SCAN run on La2RuAlO6 (P4/mmm) finished: density of states N(E) averaged over approximately EF ± 0.2 eV = 0.359 states/eV per atom
LDA run on NbO (Pm-3m), +2% biaxial strain in the (001) plane, other dimensions held finished: density of states N(E) averaged over approximately EF ± 0.2 eV = 0.401 states/eV per atom
PBEsol run on rock-salt VC finished: density of states N(E) averaged over approximately EF ± 0.2 eV = 0.541 states/eV per atom, mean carrier speed at the Fermi energy = 4.845 10⁵ m/s
r2SCAN run on KLiCu2Br6 (I-4m2), at 1.5 GPa finished: density of states N(E) averaged over approximately EF ± 0.2 eV = 0.211 states/eV per atom
PBEsol run on CuIn (R-3m) finished: density of states N(E) averaged over approximately EF ± 0.2 eV = 0.359 states/eV per atom
vdW-DF-C09 run on alpha-Ti, -2.4% biaxial strain in the (0001) plane finished: density of states N(E) averaged over approximately EF ± 0.2 eV = 1.026 states/eV per atom, mean carrier speed at the Fermi energy = 2.789 10⁵ m/s, elastic strain energy = 14.35 meV atom⁻¹, half-trace of the in-plane stress tensor (compression negative) = -5.646 GPa
rev-vdW-DF2 run on FeNbSe4 (P-6m2), -0.75% uniaxial strain along [11-20] finished: density of states N(E) averaged over approximately EF ± 0.2 eV = 0.724 states/eV per atom, DOS spin polarization near EF = -15.01 %, highest spin moment of any atom = 1.570 μ_B, elastic strain energy = 0.465 meV atom⁻¹, uniaxial stress (tension positive) = -0.910 GPa
LDA run on NbVP2 (Imm2), -4.5% biaxial strain in the (001) plane finished: density of states N(E) averaged over approximately EF ± 0.2 eV = 0.334 states/eV per atom, mean carrier speed at the Fermi energy = 2.711 10⁵ m/s
PBEsol run on AuCuSn8 (C222), -2% uniaxial strain along [100] (remark: doubtful) finished: density of states N(E) averaged over approximately EF ± 0.2 eV = 0.434 states/eV per atom
PBE run on TiGe (P6_3/mmc) finished: density of states N(E) averaged over approximately EF ± 0.2 eV = 0.290 states/eV per atom, mean carrier speed at the Fermi energy = 3.061 10⁵ m/s, shear modulus (VRH average) = 16.50 GPa, aggregate Young's modulus Y (VRH) = 46.37 GPa, VRH Poisson's ratio = 0.405
PBE run on Y2PTe2S (P-3m1) finished: density of states N(E) averaged over approximately EF ± 0.2 eV = 0.962 states/eV per atom
PBEsol run on Co2Pd2Ni (R3m) finished: density of states N(E) averaged over approximately EF ± 0.2 eV = 1.184 states/eV per atom, DOS spin polarization near EF = -60.50 %, highest spin moment of any atom = 1.784 μ_B
rev-vdW-DF2 run on TaNbMo3 (Cm), +2% uniaxial strain along [010], other dimensions held finished: density of states N(E) averaged over approximately EF ± 0.2 eV = 0.558 states/eV per atom, elastic strain energy = 8.312 meV atom⁻¹, uniaxial stress (tension positive) = 7.748 GPa
PBE+D3(BJ) run on In3Sn2 (Fmmm) finished: density of states N(E) averaged over approximately EF ± 0.2 eV = 0.507 states/eV per atom
SCAN run on RuRh (Pm-3m) finished: density of states N(E) averaged over approximately EF ± 0.2 eV = 1.332 states/eV per atom, mean carrier speed at the Fermi energy = 4.926 10⁵ m/s, DOS spin polarization near EF = -27.18 %, highest spin moment of any atom = 1.345 μ_B
PBE run on Mn2Co3Pd3 (P-4m2) finished: density of states N(E) averaged over approximately EF ± 0.2 eV = 1.085 states/eV per atom, DOS spin polarization near EF = -42.73 %, highest spin moment of any atom = 3.748 μ_B
GFN1-xTB (tight binding) run on WNbS4, sheet finished: density of states N(E) averaged over approximately EF ± 0.2 eV = 0.770 states/eV per atom
PBEsol+D3(BJ) run on In2TeS (R-3m), at 1 GPa finished: density of states N(E) averaged over approximately EF ± 0.2 eV = 0.460 states/eV per atom, mean carrier speed at the Fermi energy = 7.659 10⁵ m/s
r2SCAN run on VTi3Si2Ge2 (Pm) finished: density of states N(E) averaged over approximately EF ± 0.2 eV = 0.490 states/eV per atom
LDA run on TaWN2 (P3m1), +2% uniaxial strain along [0001], other dimensions held finished: density of states N(E) averaged over approximately EF ± 0.2 eV = 0.782 states/eV per atom, mean carrier speed at the Fermi energy = 2.653 10⁵ m/s, elastic strain energy = 9.165 meV atom⁻¹, uniaxial stress (tension positive) = 11.60 GPa
LDA run on Ti3Co3GeSi2 (P-62m) finished: density of states N(E) averaged over approximately EF ± 0.2 eV = 0.728 states/eV per atom
WC run on NiAs-type MoN finished: density of states N(E) averaged over approximately EF ± 0.2 eV = 0.479 states/eV per atom, mean carrier speed at the Fermi energy = 6.800 10⁵ m/s
PBEsol run on Nb2SnMoS8, sheet finished: density of states N(E) averaged over approximately EF ± 0.2 eV = 0.412 states/eV per atom
PBEsol run on cubic SrRuO3 (Pm-3m) finished: density of states N(E) averaged over approximately EF ± 0.2 eV = 0.593 states/eV per atom, DOS spin polarization near EF = 8.35 %, highest spin moment of any atom = 0.982 μ_B; vs observed: SrRuO3 (perovskite, Pnma): ordered moment 1.4 μB (for Ru, neutron diffraction)
PBE run on Ta4WC5 (I4/m) finished: density of states N(E) averaged over approximately EF ± 0.2 eV = 0.346 states/eV per atom
PBEsol run on CaMg4La (F-43m) finished: density of states N(E) averaged over approximately EF ± 0.2 eV = 0.648 states/eV per atom
PBE run on TaNb3Bi4 (Pmm2), -2% uniaxial strain along [001] finished: density of states N(E) averaged over approximately EF ± 0.2 eV = 0.293 states/eV per atom, elastic strain energy = 2.482 meV atom⁻¹, uniaxial stress (tension positive) = -1.738 GPa
PBE run on TaNbW2C2N2 (Pmm2), +4.5% biaxial strain in the (001) plane finished: density of states N(E) averaged over approximately EF ± 0.2 eV = 0.085 states/eV per atom
PBEsol run on Sn7Si3 (Imm2), +1% biaxial strain in the (001) plane finished: density of states N(E) averaged over approximately EF ± 0.2 eV = 0.508 states/eV per atom, elastic strain energy = 0.827 meV atom⁻¹, half-trace of the in-plane stress tensor (compression negative) = 0.543 GPa
PBE run on MoGeSi (I4mm), -2.4% biaxial strain in the (110) plane (remark: doubtful) finished: density of states N(E) averaged over approximately EF ± 0.2 eV = 0.093 states/eV per atom
PBEsol run on ScTaSiGe (Pmc2_1) finished: density of states N(E) averaged over approximately EF ± 0.2 eV = 0.239 states/eV per atom
SCAN run on ZrTi2MoN4 (R3m) finished: density of states N(E) averaged over approximately EF ± 0.2 eV = 0.446 states/eV per atom